formula	space group	system	method	remark	result
AlRbC2O6	R-3, #148	-	PBEsol	-	G_H 34.87 GPa; polycrystalline Young's modulus (Hill) 88.53 GPa; elastic tensor component C11 179.8 GPa; elastic tensor component C12 32.71 GPa; elastic tensor component C13 38.04 GPa
Zn4RbP2As	P4/mmm, #123	-	HSE06	-	lattice constant a 4.110 Å; unit-cell edge length c 10.33 Å; theoretical density 4.603 g/cm3; mean nearest-neighbour distance 2.602 Å
Cu2BaSi	Pmmn, #59	-	optB88-vdW	-	enthalpy of formation -0.3 eV/atom
Li2SiO3	Cmc21, #36	-	r2SCAN	-	calculated direct band gap 6.411 eV
AlGa2La2As5	I-4m2, #119	on the lattice of In2Ga2AlAs5	r2SCAN	-	frequency of the lowest Γ-point optical mode (negative values denote imaginary frequencies) -62.22 1/cm
ZnAgCd2	P4mm, #99	on the lattice of Au2AgZn	HISS	-	calculated band-gap energy 0.0 eV
Sn2Pd2Sr	I4/mmm, #139	-	HSE06	doubtful: it includes the strain energy of another functional's geometry	enthalpy of formation -0.8 eV/atom
Nb5Ag	Cmmm	-	PBEsol	-	density of states within about 0.2 eV of the Fermi energy 0.951 states/eV per atom; G_H 60.29 GPa; polycrystalline Young's modulus (Hill) 162.5 GPa; ν_VRH 0.348; speed of sound (longitudinal, polycrystalline) 5.319 km/s; aggregate shear-wave velocity V_S 2.571 km/s
Pb2MgSe3	P-3m1, #164	-2.4% biaxial strain in the (0001) plane	PBEsol	-	frequency of the lowest Γ-point optical mode (negative values denote imaginary frequencies) 50.96 1/cm
ordered YFe2Si1.5Ge0.5	Amm2, #38	-	GAM	-	enthalpy of formation -0.3 eV/atom
ordered Hg0.5Zn0.5Se0.5S0.5	Cc, #9	-	Stillinger-Weber (force field)	without LO-TO splitting	maximum zone-center phonon frequency (no LO-TO splitting) 432 1/cm
Al2Mo5V	P-4m2, #115	-	PBEsol	-	resistivity ρ at 300 K 26 μΩ-cm
ordered Cs0.25Rb0.25K0.5I	P2/m, #10	-	HSE06	without LO-TO splitting	maximum zone-center phonon frequency (no LO-TO splitting) 106 1/cm
CuAg	Pm-3m, #221	-	OFR2	-	atomic volume 14 Å^3/atom
TiTa2Mg	P4/mmm, #123	-	LAK	-	enthalpy of formation 0.2 eV/atom
Al2CuZnPd4	Cmmm, #65	-	TM	-	atomic volume 14 Å^3/atom